Calculated properties

Crystal & Symmetry & System & Theory & Remark & Isotropic ⁶³Cu HFCC [MHz] \\
\hline
wurtzite ZnO & P63mc & Cu on Zn's site next to F on O's site, charge +1, spin 1/2, about Cs symmetry, nucleus: Cu with 3 O at 1.87 to 1.90 Å, part of the defect and with the most spin & HSE & transition-metal guests' couplings missed their lab check; much of the isotropic part may be the PAW potential's error; the orbital term is left out, and may be large & -243 \\